| Crystal | Space group | Functional | Remark | ΔE$_{f}$ [eV per atom] |
|---|---|---|---|---|
| Ga$_{3}$Al$_{3}$Te$_{2}$SeS$_{3}$ | P31m, #157 | rVV10 | - | -0.66 |
| ZrPt2 | I4/mmm | DFT (PBEsol) | - | -0.99 |
| SrPbWO$_{6}$ | P312, #149 | optB86b-vdW | - | -2.12 |
| Nb$_{2}$Cu$_{3}$ | Immm, #71 | DFT (PBEsol) | - | 0.09 |
| Sr$_{3}$CaS$_{4}$ | Cmmm, #65 | SevenNet-l3i5 (machine-learned potential) | - | -2.14 |
| VTaMoRu | P4mm | DFT (PBEsol) | - | -0.26 |
| W$_{4}$Se$_{5}$STe$_{2}$ | Cm, #8 | r2SCAN+rVV10 | - | -0.50 |
| HfTiZr$_{6}$Pd$_{4}$ | I4mm, #107 | optB86b-vdW | doubtful: it includes the strain energy of another functional's geometry | -0.49 |
| Na$_{2}$AsF$_{5}$ | I4mm, #107 | DFT (LDA) | - | -2.52 |
| NiIn2 | P4/mmm | MS1 | - | -0.12 |
| NbOCl2Br | C2/m | DFT (r2SCAN) | doubtful: it includes the strain energy of another functional's geometry | -1.84 |
| TaRu$_{2}$Ti | Fm$\bar{3}$m, #225 | DFT (PBEsol) | - | -0.53 |